DFT results

According to LDA, the CsBeF3 (001) surface (P212121, No. 19) (19.4 Å thick film) (remark: doubtful: it includes the strain energy of another functional's geometry) has a surface energy σ of 0.2 J/m2. At the HSE06 level, the Cd2OTe (110) surface (I-42d, No. 122) (4.1 Å thick film) (remark: doubtful: it includes the strain energy of another functional's geometry) shows a surface energy σ of 0.2 J/m2. At the PBEsol level, the (11-20) surface of HfTiN (P3m1) (15.5 Å film) shows a surface energy σ of 2.4 J/m2. At the r2SCAN+D3(BJ)-ATM+SOC level, the In2GeTe (110) surface (I-42d, No. 122) (9.0 Å thick film) shows a surface energy σ of 0.5 J/m2. According to HSE06, the (100) surface of Y2Ni2Cu3 (C2/m) (4.4 Å film) (remark: doubtful: it includes the strain energy of another functional's geometry) has a surface energy σ of 1.0 J/m2. According to HSE06, the (001) surface of ZrTiN (C2/m) (4.9 Å film) (remark: doubtful: it includes the strain energy of another functional's geometry) has a surface energy σ of 1.9 J/m2. According to r2SCAN, the (100) surface of BaMnAs2O8 (C2/m) (8.1 Å film) (remark: not the ground state) has a surface energy σ of 1.4 J/m2. According to r2SCAN+rVV10, the HfNi2Te3 (001) surface (C2/m, No. 12) (7.1 Å thick film) has a surface energy σ of 0.6 J/m2. According to r2SCAN+rVV10, the (10-11) surface of Ni3In2 (P63/mmc) (8.5 Å film) (remark: doubtful: it includes the strain energy of another functional's geometry) has a surface energy σ of 1.6 J/m2. According to rev-vdW-DF2, the Sc3IrRh2Sn3 (10-10) surface (P-62m, No. 189) (19.2 Å thick film) (remark: doubtful: it includes the strain energy of another functional's geometry) has a surface energy σ of 1.5 J/m2. According to LDA, the LiAuC2 (11-20) surface (P-6m2, No. 187) (9.4 Å thick film) (remark: doubtful: it includes the strain energy of another functional's geometry) has a surface energy σ of 0.4 J/m2. At the PET-MAD-S 1.6 (machine-learned potential) level, the CsCuF3 (100) surface (I4/mcm, No. 140) (12.9 Å thick film) shows a surface energy σ of 0.3 J/m2. According to HSEsol+SOC, the BaCaAu2As2 (11-20) surface (P-3m1, No. 164) (4.5 Å thick film) (remark: doubtful: it includes the strain energy of another functional's geometry) has a surface energy σ of 0.9 J/m2. At the mBEEF level, the Ti3Se (010) surface (Cmcm, No. 63) (9.4 Å thick film) (remark: doubtful: it includes the strain energy of another functional's geometry) shows a surface energy σ of 2.0 J/m2. According to r2SCAN, the HfN (10-10) surface (P63/mmc, No. 194) (5.4 Å thick film) has a surface energy σ of 2.1 J/m2. According to SevenNet-0 (machine-learned potential), the BaNiSnGe2 (100) surface (I4mm, No. 107) (9.1 Å thick film) has a surface energy σ of 0.4 J/m2. According to HSE06, the NaBaAgSnSe4 (100) surface (I-4, No. 82) (14.8 Å thick film) has a surface energy σ of 0.2 J/m2. According to PET-OMat-S (machine-learned potential), the VNi2Zn (110) surface (P4/mmm, No. 123) (3.6 Å thick film) has a surface energy σ of 2.1 J/m2. At the r2SCAN level, the TiTa2NbC4 (100) surface (I-4m2, No. 119) (8.8 Å thick film) shows a surface energy σ of 1.6 J/m2. At the MS0 level, the (100) surface of Cu2SiS3 (Imm2) (10.9 Å film) (remark: doubtful: it includes the strain energy of another functional's geometry) shows a surface energy σ of 0.2 J/m2. According to HSE06, the InSn3Se4 (110) surface (P4/mmm, No. 123) (11.8 Å thick film) (remark: doubtful: it includes the strain energy of another functional's geometry) has a surface energy σ of 0.1 J/m2. At the HSE06 level, the (10-11) surface of Pd4Cu3Al2 (P-3m1) (9.9 Å film) (remark: doubtful: it includes the strain energy of another functional's geometry) shows a surface energy σ of 1.8 J/m2. According to mBEEF, the (11-20) surface of Ba2NiP (R3m) (4.1 Å film) (remark: doubtful: it includes the strain energy of another functional's geometry) has a surface energy σ of 0.4 J/m2. At the r2SCAN level, the ErIr2Si2 (100) surface (I4/mmm, No. 139) (4.0 Å thick film) (remark: doubtful) shows a surface energy σ of 2.1 J/m2.